r²SCAN+SOC gives Ba4Sb2O (space group I4mm) a valence-band spin splitting of 0.00 meV and a CB spin splitting of 0.00 meV.
r²SCAN+SOC predicts that La2CuScS5 (space group #62) has a valence-band spin splitting of 0.00 meV, a k-linear spin-splitting coefficient of the valence band of 0.00 eV Å, a CB spin splitting of 0.00 meV and a conduction-band spin-splitting constant α of 0.00 eV Å.
r²SCAN+SOC gives MgF2·2H2O (space group #12) a valence-band spin splitting of 0.00 meV, a k-linear spin-splitting coefficient of the valence band of 0.00 eV Å, a CB spin splitting of 0.00 meV and a conduction-band spin-splitting constant α of 0.00 eV Å.
r²SCAN+SOC gives Na2BaAl4Si4O16 (space group #45) a valence-band spin splitting of 0.00 meV and a CB spin splitting of 0.00 meV.